DFT results

- 4H-SiC(0001), with one H on each top Si atom, after adsorbing 3.1 HCl per nm², removal of one surface atom as SiH2Cl(g), 0.98 nm² slab cell: r2SCAN+rVV10 (remark: not checked against measurements; a rebuilt layer, which a real surface needn't reach; an upper bound; on the hexagonally stacked one of this polytype's two terraces) energy of removal at the most favourable site found, using surface ligands where any are needed 2.91 eV
- substitutional Sn at the Al site 4.4 Å below the Al/Ir-terminated IrAl(110) surface: rev-vdW-DF2 Sn z-coordinate relative to the top atoms of the clean slab (positive towards vacuum) -4.34 Å, off-center displacement of Sn 0.05 Å, nearest Sn–Ir separation 2.62 Å, nearest Sn–Al separation 3.02 Å, QTAIM charge of Sn 0.95 e, maximum host-atom displacement 0.13 Å
- reactant complex of the gas-phase oxidative addition MoCp(CO)(NO) + NH3 → MoH(NH2)Cp(CO)(NO), calculated as a singlet: ωB97M-V//ωB97X-D3(BJ) (ωB97X-V for some structures) (remark: not checked against measurements) enthalpy minus the summed enthalpies of the isolated reactants, all at 298 K -139.2 kJ mol⁻¹
- IGZO (space group P2/m, #10), iron on the gallium site, Ga and Zn ordered in rows, charge 0, spin 5/2, about Cs symmetry, nucleus: Zn with 4 O at 1.97 to 2.00 Å, 3.32 Å from the atom with the most spin, mean of 2 alike: HSE06 C<sub>Q</sub>(⁶⁷Zn) -5.01 MHz, EFG asymmetry parameter η 0.45, atomic spin population (Voronoi partitioning) 0.007 electrons, s contribution to the site's PAW-sphere spin magnetisation 0.001 electrons, p-orbital spin population in the atom's PAW sphere 0.002 electrons, atomic d spin population ρ<sub>d</sub> (PAW sphere) 0.004 electrons